An O atom (neighbours Ga at 1.87 Å (which has 4 O), Ga at 1.98 Å (4 O), Zn at 2.05 Å (3 O), In at 2.18 Å (5 O); 2.54 Å from the defect) at an O vacancy (charge 0; the missing O was bonded to 2 In, 1 Ga and 1 Zn; nearest metals Zn at 1.7 Å, Ga at 1.7 Å, In at 2.4 Å, In at 2.4 Å and Ga at 3.3 Å) in amorphous In-Ga-Zn oxide (In:Ga:Zn = 4:1:1) (1 eV broadening, energy scale calibrated to ZnO's measured peak) was studied in r²SCAN with half a core hole (remark: such values missed their lab check; a learned potential made the glass), where its onset of the O K-edge absorption (where the cross-section reaches 0.25 Mb) equals 532.10 eV, its centroid of the O K-edge absorption (over 528 to 548 eV) equals 539.01 eV, its peak energy of the O K-edge absorption (1st of 2 peaks) equals 536.0 eV and its peak energy of the O K-edge absorption (2nd of 2 peaks) equals 539.3 eV. A freestanding 0.7 nm (01-11) film of ditantalum nitride (#164) (9 atomic layers, both faces Ta-terminated and cut 0.18 Å above the next N layer, 300 K, current along [2-1-10]) was studied in r²SCAN (remark: not checked against measurements), where its ballistic conductance per width (Fermi level shifted by -0.2 eV) equals 3.62 G₀/nm, its ballistic conductance per width (Fermi level shifted by -0.1 eV) equals 4.25 G₀/nm, its ballistic conductance per width (Fermi level shifted by +0.1 eV) equals 3.84 G₀/nm and its ballistic conductance per width (Fermi level shifted by +0.2 eV) equals 3.75 G₀/nm. SiFI3(ads) → SiFI2(ads) + I(ads) on C54-TiSi2(131) (Si/Ti termination, a < b < c) was studied in harmonic transition-state theory on rev-vdW-DF2 (remark: this method missed its lab check on barriers; it probably has a faster way to split; no saddle, as the path falls straight to the products), where its log10 of the backward rate constant in s⁻¹ (300 °C, per site at unit coverages) equals 0.8 and its log10 of the reaction probability per collision from the gas (300 °C) equals 0.0. Migration of the Br interstitial in Ni2Al3 (#164) (at rest Br takes a site of Ni and pushes that atom out, at the highest saddle for diffusion within the (001) plane, Br next to 8 Al and 5 Ni) was studied in r²SCAN (remark: rough, from a coarse k-mesh), where its relaxation volume equals 17.1 Å³. The band of the symmetric C-H stretch of CH3 bonded to three Ru (one mode per cell) at the reacting site before the step Me* → CH2* + H* (earlier: Me is adsorbed alone) on pristine Ru(0001) (1.0 nm² cell) was studied in r²SCAN+rVV10 (remark: such values missed their lab check in r2SCAN+rVV10), where its harmonic wavenumber equals 2774 cm-1, its anharmonic wavenumber (Morse estimate) equals 2629 cm-1 and its harmonic wavenumber with D in place of H equals 1989 cm-1. Within r²SCAN, a pair made of a Se substitutional on As and interstitial H in zinc-blende gallium(III) arsenide (#216) (charge 0) (remark: such values missed their lab check; one k-point can split like atoms by about 0.3 eV) is found to have an initial-state As 3d binding-energy shift from the perfect crystal (mean over 3 atoms 2.5 Å from the defect's centre) of -0.14 eV, an initial-state As 3d binding-energy shift from the perfect crystal (mean over 3 atoms 4.7 Å from the defect's centre, the lower in value of 2 sorts there) of -0.08 eV and an initial-state As 3d binding-energy shift from the perfect crystal (one atom 4.7 Å from the defect's centre, the higher in value of 2 sorts there) of 0.06 eV. the aqueous cleavage of the Si-N bond of Si(NHSiH3)(OH)2-NHSiH3 (a cluster model of silicon nitride) by H3PO4 with H3O⁺ (3 further explicit waters, etchant at 1 mol/L, its parts already together, associative path) was studied in ωB97M-V/C-PCM//B3LYP-D4 (remark: this method missed its lab check; ωB97M-V's Si-N barriers are far below those from measured etch rates), where its Gibbs energy barrier at 25 °C (largest rise from the reactants or any minimum reached first, even off the path) equals 28.7 kJ/mol and its log10 of the Eyring rate per bond in s⁻¹ (25 °C, 1 mol/L of preassociated etchant) equals 7.8. Substitutional Cd on the In site at the P-core 30° Shockley partial in indium(III) phosphide (#216) (Burgers vector 1/6⟨112⟩, line along ⟨110⟩, glide plane (111), core structure: glide set, with its core atoms paired along the line, one defect per 16.7 Å of line) was studied in dielectric-dependent r²SCAN hybrid on r²SCAN geometries (remark: the same calculation in r2SCAN missed its lab check in Si; includes the potential of a charged line, which depends on the cell), where its binding energy to the dislocation (positive if they attract, charge -1) equals 0.41 eV. Within HSE06, C on O's site next to La on Zr's site in HfZrO4 (Pc) (an ordered alloy, in its lowest form at each charge) (remark: not checked against measurements) is found to have a lowest principal value of the elastic dipole (positive if it expands the crystal) (charge +1, Fermi level at the valence band top) of 11.3 eV, a middle principal value of the elastic dipole (positive if it expands the crystal) (charge +1, Fermi level at the valence band top) of 18.0 eV and a highest principal value of the elastic dipole (positive if it expands the crystal) (charge +1, Fermi level at the valence band top) of 36.3 eV. Ge(111) with a full top-site H termination (one H per top Ge atom) after adsorbing 1.6 HCl per nm² (1.25 nm² cell) was studied in HSE06//r²SCAN+rVV10 (remark: a rebuilt layer, which a real surface needn't reach; r2SCAN+rVV10 missed its lab check on level shifts), where its shift of the vacuum level from the unmodified surface (against the potential deep in the slab) equals 0.75 eV. Within HSE06, a pair made of a N substitutional on O and interstitial Cu in m-hafnium dioxide (charge -1, spin 1/2, on the O site with 4 Hf at a mean 2.20 Å, about C1 symmetry, nucleus: Hf with 7 O at 2.07 to 2.29 Å and 1 Cu at 2.68 Å, 2.68 Å from the atom with the most spin) (remark: hardly checked against measurements for such a metal; this charge is never the stable one; the orbital term is left out, and may be large; the isotropic part lacks core polarization) is found to have a principal ¹⁷⁷Hf hyperfine value (smallest in size) of 27.6 MHz, a principal ¹⁷⁷Hf hyperfine value (middle in size) of 31.3 MHz and a principal ¹⁷⁷Hf hyperfine value (largest in size) of 54.1 MHz. An In atom (bonded to 5 O at 2.09 to 2.20 Å) in amorphous indium zinc oxide with an atomic In:Zn ratio of 1:2 (defect-free, quenched sample 3) was studied in r²SCAN (remark: such values missed their lab check, which had only other elements; a learned potential made the glass), where its quadrupole coupling C_Q of ¹¹⁵In equals 273 MHz and its field-gradient asymmetry η equals 0.41. A Ni substitutional on Si in zinc-blende SiGe (an ordered alloy, charge -1, spin 1/2, about Cs symmetry, nucleus: Si with 4 Ge at 2.40 to 2.43 Å, 3.71 Å from the atom with the most spin, mean of 2 alike) was studied in HSE06 (remark: not the lowest state that a search found; not HSE06's ground state; the isotropic part lacks core polarization), where its isotropic ²⁹Si hyperfine coupling a equals -17.7 MHz and its axial ²⁹Si hyperfine coupling b (A∥ = a + 2b) equals -1.29 MHz. the gas-phase protolysis W(NH2)3Cl2 + NH3 → W(NH2)4Cl + HCl was studied in CCSD(T)//ωB97X-D3(BJ) (remark: the same calculation in ωB97M-V missed its lab check on transition metals' reaction enthalpies; strong spin-orbit coupling is left out), where its reaction enthalpy at 298 K equals 49.6 kJ/mol. titanium aluminide (#123) (L10 structure, in biaxial tension in (110), equal strains in the plane, free along its normal) was studied in PBEsol (remark: past the first instability in r2SCAN), where its mean in-plane true stress (at 6% biaxial strain) equals 11.6 GPa, its mean in-plane true stress (at 8% biaxial strain) equals 14.4 GPa, its mean in-plane true stress (at 10% biaxial strain) equals 16.8 GPa, its mean in-plane true stress (at 12% biaxial strain) equals 18.6 GPa, its mean in-plane true stress (at 14% biaxial strain) equals 20.0 GPa and its mean in-plane true stress (at 16% biaxial strain) equals 21.1 GPa. the gas-phase oxidative addition PtCl2(CO)2 + PH3 → PtH(PH2)Cl2(CO)2 was studied in ωB97M-V//ωB97X-D3(BJ) (remark: this method missed its lab check on transition metals' reaction enthalpies), where its reaction enthalpy at 298 K equals 66.7 kJ/mol, its Gibbs energy of reaction at 100 °C and 1 bar equals 118.0 kJ/mol, its Gibbs energy of reaction at 200 °C and 1 bar equals 132.2 kJ/mol, its Gibbs energy of reaction at 300 °C and 1 bar equals 146.3 kJ/mol and its Gibbs energy of reaction at 400 °C and 1 bar equals 160.3 kJ/mol.